Calculated properties

Li4Be3(PO4)3Br (P-43n) was studied in r2SCAN shifted to the HSE06 gap, where its direct absorption onset at α = 10 μm⁻¹ equals 8.59 eV, its direct absorption coefficient at 589 nm equals 0.00 per μm and its theoretical maximum power conversion efficiency of a 0.5 μm thick solar cell from direct absorption equals 0.0 %. monoclinic C₃₆H₄₂Cr (C2) was studied in r2SCAN+rVV10, where its electric field gradient Vzz at Cr equals 6.15 ×10²¹ V/m², its ηQ(Cr) equals 0.03, its abs(CQ) for Cr equals 22.3 MHz and its frequency of the uppermost Cr NQR line equals 11.2 MHz. Within r2SCAN, monoclinic K₃CaHAs₂O₈ (C2/m) is found to have a potassium 3p occupation number per atom of 6.0, a centre of gravity of the occupied K 3p states with respect to the top of the valence band of -11.24 eV, a hydrogen 1s occupation number per atom of 0.4, a centre of gravity of the occupied H 1s states with respect to the top of the valence band of -6.57 eV, an arsenic 4s occupation number per atom of 0.5 and a centre of gravity of the occupied As 4s states with respect to the top of the valence band of -7.77 eV. cubic gadolinium monosulfide (Fm3̄m) was studied in r2SCAN, where its reflectivity at 450 nm equals 50 %, its reflectivity at 550 nm equals 73 %, its reflectivity at 633 nm equals 76 % and its reflectivity at 650 nm equals 76 %.